Compound & Symmetry & Case & Theory & Remark & Result \\
\hline
tetragonal ordered PbS$_{0.5}$Se$_{0.5}$ (1 1 0) surface & P4mm & slab thickness = 12.3 Å & GGA-PBEsol & - & surface energy σ 0.2 J/m² \\
hexagonal BiVC$_2$ & P6$_3$mc & two-dimensional crystal, layer count 1 & LDA & - & theoretical bandgap 0.7 eV \\
In2GaAlSbAs3 & Pmm2 & - & PET-OMat-S (machine-learned potential) & - & VRH shear modulus G 28.36 GPa; E$_{VRH}$ 71.75 GPa; ω$_{max}$(Γ) of the simulation cell 315.9 cm^-1; excess enthalpy over a mechanical mixture of Pmm2 In$_2$GaAlSb$_4$ and Pmm2 In$_2$GaAlAs$_4$ 5.814 meV per atom; Poisson's ratio ν$_H$ in the Hill approximation 0.265; H$_V$ (empirical estimate) 4.282 GPa \\
tetragonal In$_2$BP$_2$As (1 0 0) surface & I$\bar{4}$m2 & slab thickness = 3.8 Å & PET-MAD-S 1.6 (machine-learned potential) & - & surface energy σ 0.4 J/m² \\
CuPt-ordered In$_{0.5}$Al$_{0.5}$P & R3m & Si atom occupying an In lattice site (Si$_{\mathrm{In}}$), sublattice concentration 1/7 & GGA-PBE & - & energy of substitution 0.8 eV \\
BN & P-6m2 & neutral N vacancy (site 1 of 2), 48-atom cell & rev-vdW-DF2 & doubtful: the moment doesn't fit the electron count, so bands are partly filled on this k-mesh & total spin moment m$_s$ of the cell 0.854 μB; max. atomic spin moment m$_s$ 0.081 μB \\
SiC & I-4m2 & B substituting for C, under +1% of biaxial strain in the (001) plane, 1 in 16 & LDA & doubtful & total spin moment m$_s$ of the cell 0.003 μB; max. atomic spin moment m$_s$ 0.001 μB \\
δ-Ni2Al3 & P-3m1 & (0001) surface, 19.7 Å film & LDA & - & density of states within about 0.2 eV of the Fermi energy 0.249 states/eV per atom \\